| crystal | space group | case | method | remark | result |
|---|---|---|---|---|---|
| F on C's site in a stack of monoclinic HfO2(001) between Ti3AlC(001) electrodes | - | 2.1 Å inside the electrode from interface 1, at a site bonded to 6 Ti, 7.5×10¹³ per cm² | LAK | one site in one model | Bader charge of the F atom -0.91 e |
| orthorhombic N2 O1 Si2 | Cmc2₁ | F-for-N substitution | r2SCAN | - | net atomic charge of F from Bader analysis, defect charge state +2 -0.92 e; net atomic charge of F from Bader analysis, defect charge state 0 -0.91 e; net atomic charge of F from Bader analysis, defect charge state -1 -0.90 e; net atomic charge of F from Bader analysis, defect charge state -2 -0.88 e |